When monoclinic SnHgS₂ (C2, monoclinic) is calculated with TM, the formation energy from the elements is -0.29 eV/atom. We ran rVV10 on hexagonal SnSe (P6₃mc, hexagonal) and found that its formation energy from the elements is -0.39 eV/atom. Measurements on SnSe (Pnma) find a formation enthalpy of -88.6 kJ/mol. When rhombohedral Li₂TiCl₆ (R3̄, rhombohedral) is calculated with r2SCAN+D3(BJ)-ATM, the formation energy from the elements is -1.99 eV/atom. We ran DFT-LDA on TaNbAsP (Imm2) and found that its formation energy from the elements is -0.90 eV/atom. When orthorhombic Sc₂S₂Te (Immm, orthorhombic) is calculated with DFT-LDA (remark: doubtful: it includes the strain energy of another functional's geometry), the formation energy from the elements is -1.78 eV/atom. When MnPt5 (Cmmm) is calculated with vdW-DF (remark: doubtful: it includes the strain energy of another functional's geometry), the formation energy from the elements is -0.24 eV/atom. We ran DFT-LDA on orthorhombic ScIn₂N₃ (Imm2, orthorhombic) (remark: doubtful: it includes the strain energy of another functional's geometry) and found that its formation energy from the elements is -0.73 eV/atom. When tetragonal ordered CsBa₀.₅Sr₀.₅Cl₃ (P4/m, tetragonal) is calculated with DFT (PBEsol), the formation energy from the elements is -2.36 eV/atom. We ran MS2 on HT-TiPtGe (remark: doubtful: it includes the strain energy of another functional's geometry) and found that its formation energy from the elements is -0.86 eV/atom. We ran HSE06 hybrid DFT on Ag2NaInBr4 (P2/m) and found that its formation energy from the elements is -0.86 eV/atom. We ran DFT-LDA on Hf2TiS2Se4 (C2/m) (remark: doubtful: it includes the strain energy of another functional's geometry) and found that its formation energy from the elements is -1.36 eV/atom. We ran DFT-LDA on tetragonal NbVRu₂ (P4/mmm, tetragonal) and found that its formation energy from the elements is -0.11 eV/atom.